Calculated properties

| formula | symmetry | case | method | result |
|---|---|---|---|---|
| monoclinic HfTiN | P2/m, monoclinic | - | SevenNet-l3i5 (machine-learned potential) | formation enthalpy -1.23 eV atom⁻¹ |
| tetragonal HfZrCu<sub>2</sub>SnSiP<sub>2</sub> | P-4m2, tetragonal | superlattice with 2/2 periodicity | DFT (PBEsol) | formation enthalpy -0.64 eV atom⁻¹ |
| orthorhombic ScNiZn | Imma, orthorhombic | - | MACE-MPA-0 (machine-learned potential) | formation enthalpy -0.41 eV atom⁻¹ |
| Te<sub>2</sub>As<sub>2</sub>S | - | atomically thin sheet, 2L, θ = 180°, Te atop S | HSE06+D3 | calculated smallest valence-to-conduction band gap at the same k-point 1.317 eV; binding energy per unit area between the two layers 0.251 J m-2 |
| monoclinic Rh<sub>2</sub>SnSiS<sub>2</sub> | P2<sub>1</sub>, monoclinic | superlattice with 2/2 periodicity | r2SCAN meta-GGA | crystallographic density D<sub>x</sub> 6.690 g cm⁻³; mean nearest-neighbour (NN) spacing 2.360 Å; a-axis length 6.026 Å; lattice parameter b 6.065 Å; cell length c 6.067 Å; conventional unit-cell parameter β 111.1 ° |
| tetragonal B<sub>2</sub>AsP | P-4m2, tetragonal | superlattice with 4/4 periodicity | MGGAC | electron band mass 0.34 m_e |
| MnRuAs4 | P2/m | - | PBEsol+SOC | near-Fermi-level density of states (DOS, window half-width ≈ 0.4 eV) 0.446 states/eV per atom; largest atomic spin magnetic moment 1.790 Bohr magnetons; maximum absolute m<sub>orb</sub> over all atomic sites 0.016 Bohr magnetons |
| tetragonal Fe<sub>2</sub>CuCo<sub>2</sub>NiGa<sub>2</sub> | P-4m2, tetragonal | - | SevenNet-l3i5 (machine-learned potential) | volume per atom 11.9 Å3/atom |